DFT results

HfS2 [R-3m]
functional: r2SCAN+rVV10 and r2SCAN
mean energy of the longitudinal polar phonons: 36 meV

ordered Mg0.25Cd0.75S [No. 215]
functional: r2SCAN+rVV10 and r2SCAN
mean energy of the longitudinal polar phonons: 38 meV

Ca4Bi2Te [No. 122]
functional: r2SCAN+rVV10 and r2SCAN
mean energy of the longitudinal polar phonons: 22 meV

Ag2SiTe2Se [No. 36]
functional: r2SCAN+rVV10 and r2SCAN
mean energy of the longitudinal polar phonons: 22 meV

double perovskite Ba2ScNbO6 [No. 225]
functional: r2SCAN
mean energy of the longitudinal polar phonons: 76 meV

Ca4Ta6O19 [No. 197]
functional: r2SCAN
mean energy of the longitudinal polar phonons: 71 meV

SrLaAuTeSe2 [No. 63]
functional: r2SCAN+rVV10 and r2SCAN
mean energy of the longitudinal polar phonons: 20 meV

samarium oxysulfide [No. 164]
functional: r2SCAN
mean energy of the longitudinal polar phonons: 57 meV

WMo2Se2S4 [No. 156]
functional: r2SCAN+rVV10 and r2SCAN
mean energy of the longitudinal polar phonons: 39 meV

ZrPtGe [No. 216]
functional: r2SCAN
mean energy of the longitudinal polar phonons: 26 meV

sodium yttrium sulfide [No. 166]
functional: r2SCAN
mean energy of the longitudinal polar phonons: 40 meV

Ba3Ir2H12 [No. 164]
functional: r2SCAN
mean energy of the longitudinal polar phonons: 24 meV